Calculated properties

Task: estimate the ωB97M-V//r2SCAN+rVV10 result for the reaction O-HfCl3* + NH3 → O-HfCl2(NH2)* + HCl (co-reactant's ligand exchange; following O-H* + HfCl4 → O-HfCl3* + HCl; the grafted Hf is bonded to one O and one OH of the surface) on α-cristobalite SiO2(101) surface with a single-silanol density of 4.9 nm⁻² (in-plane supercell area 1.63 nm²) (remark: r2SCAN+rVV10 missed its lab check on barriers; the saddle may be that of another motion).
Answer: forward reaction barrier from the adsorbed state 1.91 eV, apparent barrier referenced to separated reactants 0.66 eV, activation energy of the reverse reaction starting from the adsorbed products 0.06 eV and effective energy barrier including the desorption step (largest climb from any state to any later state) 2.14 eV

Q: What does RPBE//r2SCAN+rVV10 give for the ligand transfer O* + CCl4 → O-CCl3* + Cl*, which hands Cl to a top Hf atom (originally bonded to 5 O) on uncovered amorphous HfO2 surface (1.19 nm² slab cell) (remark: not checked against measurements; a lower path may exist; one patch of a glass that a learned potential made)?
A: The intrinsic barrier from the adsorbed state is 0.78 eV, the energy of the TS referenced to the separated reactants is 1.15 eV, the reverse activation energy is 1.54 eV and the largest cumulative energy rise between any state and a later one on the reaction pathway is 1.15 eV.

Task: estimate the r2SCAN+rVV10 result for the etch step *NiCl + *Cl → NiCl2(g) (the Ni is an adatom, and takes Cl from the terrace) on NiAl(110) with 1.1 Cl per nm² on its terrace (0.92 nm² cell) (remark: not checked against measurements; the saddle may be that of another motion).
Answer: activation barrier 0.23 eV

Task: estimate the RPBE//r2SCAN+rVV10 result for the reaction SiH3CH3(g) → SiH2CH3* + H* (dissociative adsorption) at the two atoms of one dimer (bare Si and bare Si) on H/Si(001)-(2×1), H-covered everywhere but the reaction site (in-plane supercell area 2.36 nm²) (remark: r2SCAN+rVV10 missed its lab check on barriers).
Answer: forward reaction barrier from the adsorbed state 0.31 eV, apparent barrier referenced to separated reactants 0.32 eV and reverse activation energy 2.03 eV

Q: What does rev-vdW-DF2//r2SCAN+rVV10 give for the etch step (*Si)2SiF2 + HF(g) + H2O(g) → (*Si)SiF3 + *SiH + H2O(g) (HF breaking the Si-Si back bond, with H2O as the proton's relay; once the site has reacted with 1 HF) on Si0.5Ge0.5(100)-(2×1), with one H on each dimer atom (at the Si that starts bonded to F at 1.60, F at 1.61, Si at 2.34 and Si at 2.35 Å, whose 2.35 Å bond breaks, 1.22 nm² cell) (remark: r2SCAN+rVV10 missed its lab check on barriers; one random arrangement of the alloy)?
A: The ΔE‡ relative to the adsorbed reactants is 1.23 eV, the ΔE‡ measured from the separated reactants is 0.42 eV and the reverse barrier height measured from the adsorbed product state is 1.65 eV.

Q: What does optB88-vdW//r2SCAN+rVV10 give for the reaction O-H* + GaCl3 → O-GaCl2* + HCl on OH-terminated amorphous Al2O3 (7.2 OH nm⁻²) (in-plane cell area 1.11 nm²) (remark: r2SCAN+rVV10 missed its lab check on barriers; includes a surface proton's move; one patch of a glass that a learned potential made; other bonds change too; the saddle covers only part of the step; the slab has a lower form)?
A: The transition-state energy relative to the adsorbed state is 1.24 eV.

Q: What does r2SCAN+rVV10 give for the etch step (*N)2Si(OH)2 + H2O(g) → (*N)Si(OH)3 + *NH (H2O breaking the Si-N back bond; once the site has reacted with 1 H2O) on amorphous Si3N4 substrate covered with NH2 at 4.3 per nm² and NH at 4.3 per nm² (at the Si atom initially bonded to two O (1.63, 1.66 Å) and two N (1.75, 1.79 Å), 1.75 Å bond cleaved, 1.16 nm² surface cell) (remark: this method missed its lab check on barriers; its edge-sharing tetrahedra may be unusually reactive; one patch of a glass that a learned potential made; one site of one small amorphous model; the surface is metastable, as it has a lower form)?
A: The ΔE‡ relative to the adsorbed reactants is 1.80 eV, the ΔE‡ measured from the separated reactants is 1.19 eV and the reverse activation energy is 1.13 eV.